DFT results

| crystal | system | functional | remark | mean adsorption energy per F atom (F taken from gaseous HF minus ½ H2, negative if exothermic) [eV] |
|---|---|---|---|---|
| a layer of atomic F on the Al-terminated θ-CuAl2(001) surface | 9.6 F atoms/nm² | RPBE on rescaled rev-vdW-DF2 geometries | the same calculation in rev-vdW-DF2 missed its lab check on pure metals; the layer reconstructs the surface, and other reconstructions may be lower | -1.60 |
| layer of atomic F on the W(110) surface | 5.3 F atoms/nm² | r2SCAN+rVV10 on rescaled rev-vdW-DF2 geometries | the same calculation in rev-vdW-DF2 missed its lab check on pure metals | -1.39 |